Ca2NiSn2 (space group C2/m), aluminum on the tin site (Al_Sn) (9-fold site), site fraction 1/12
functional: DFT (r2SCAN)
ΔE_sub: 1.04 eV

ZnInGa3 (space group P1), silver on the zinc site (Ag_Zn), site fraction 1/5
functional: r2SCAN+SOC
remark: doubtful: it includes the strain energy of another functional's geometry
ΔE_sub: -0.07 eV

Sc2SiTe (space group R-3m), As substituting for Si, 1 in 7
functional: OFR2
remark: doubtful: it includes the strain energy of another functional's geometry
ΔE_sub: -1.92 eV

L10 VIr, molybdenum on the iridium site (Mo_Ir), site fraction 1/16
functional: SG4
ΔE_sub: 1.36 eV

In3Bi3S8 (space group R-3m), Pb substituting for In (6-fold site), 1 in 6
functional: DFT (r2SCAN)
ΔE_sub: -0.33 eV

C15 TiCo2 (space group Fd-3m), gallium on the titanium site (Ga_Ti), site fraction 1/8
functional: hybrid DFT (HSE06)
ΔE_sub: 0.23 eV

SnZrCl6 (space group R-3), silver on the tin site (Ag_Sn), site fraction 1/4
functional: BEEF-vdW
ΔE_sub: 2.58 eV

α-tungsten diphosphide, antimony on the tungsten site (Sb_W), site fraction 1/12
functional: r2SCAN+SOC
remark: doubtful: it includes the strain energy of another functional's geometry
ΔE_sub: 4.59 eV

Sr2Pt4Zn3In (space group P-4m2), gallium on the indium site (Ga_In), site fraction 1/4
functional: hybrid DFT (HSE06)
ΔE_sub: -0.39 eV

rock-salt SnSe (space group Fm-3m), Y substituting for Sn, 1 in 16
functional: DFT (r2SCAN)
remark: doubtful
ΔE_sub: -3.41 eV

CdZn3S2Se2 (space group Cm), In substituting for Cd, 1 in 4
functional: DFT (r2SCAN)
ΔE_sub: 1.41 eV

CoPt2 (space group P-62m), nickel on the platinum site (Ni_Pt) (12-fold site), site fraction 1/18
functional: MACE-MPA-0 (machine-learned potential)
ΔE_sub: -0.01 eV